{"formula": "LaY3Au2", "sg": "Pmc21", "xc": "r²SCAN", "bulk modulus [GPa]": 61}
{"formula": "C38H38O4", "sg": "P-1", "xc": "r²SCAN with spin–orbit coupling", "valence spin splitting [meV]": 0.00, "valence spin splitting coefficient α [eV Å]": 0.00, "conduction spin splitting [meV]": 0.00, "conduction spin splitting coefficient α [eV Å]": 0.00}
{"formula": "sodium chromium neptunium oxide (Na2CrNpO6)", "sg": "P21/c, #14", "xc": "r²SCAN", "net magnetic moment [μB per atom]": 0.30}
{"formula": "C3H11Br3InNSi", "sg": "P21/c, #14", "xc": "r²SCAN with spin–orbit coupling", "r2SCAN gap with the coupling [eV]": 3.88}
{"formula": "AcKSeS", "sg": "R3m, #160", "xc": "r²SCAN with spin–orbit coupling", "valence spin splitting [meV]": 0.00, "conduction spin splitting [meV]": 0.00}
{"formula": "YMg11Pd", "sg": "C2/m", "xc": "r²SCAN", "plasma frequency [eV]": 4.53, "rms Fermi velocity [×10⁵ m/s]": 5.90, "resistivity times mean free path [×10⁻¹⁶ Ω m²]": 15.5, "lowest plasma frequency [eV]": 4.41, "highest plasma frequency [eV]": 4.77, "resistivity times mean free path along best axis [×10⁻¹⁶ Ω m²]": 15.0}
{"formula": "TbRhSn", "sg": "P-62m", "xc": "r²SCAN", "remark": "4f levels left out", "theoretical band gap with spin-orbit coupling [eV]": 0.00}
{"formula": "La2Ni5Cu5 intermetallic", "sg": "Pmmm, #47", "xc": "r²SCAN", "reflectance (450 nm) [%]": 57, "reflectance (550 nm) [%]": 61, "reflectance (633 nm) [%]": 63, "reflectance (650 nm) [%]": 64}
{"formula": "lithium silver iodide (LiAgI2)", "sg": "P3m1, #156", "xc": "r²SCAN+rVV10", "formation energy [eV per atom]": -0.80}
{"formula": "BaB4S7", "sg": "Pmn21, #31", "xc": "r²SCAN", "elastic constant (C44) [GPa]": 44.6, "elastic constant (C55) [GPa]": 59.5, "elastic constant (C66) [GPa]": 60.8}
{"formula": "NaRe2O2F6", "sg": "C2/m", "xc": "r²SCAN", "states at the Fermi level per eV per atom of its element (Re 5d)": 0.82, "states at the Fermi level per eV per atom of its element (O 2p)": 0.17, "states at the Fermi level per eV per atom of its element (F 2p)": 0.035}
{"formula": "niobium gallium antimonide (Nb5Ga2Sb)", "sg": "I4/mcm, #140", "xc": "r²SCAN", "field gradient Vzz (Ga) [×10²¹ V/m²]": 4.21, "field gradient's asymmetry (Ga)": 0.48, "quadrupole coupling size (Ga) [MHz]": 17.4, "highest NQR line (Ga) [MHz]": 9.04, "field gradient Vzz (Sb) [×10²¹ V/m²]": 7.58, "field gradient's asymmetry (Sb)": 0.00}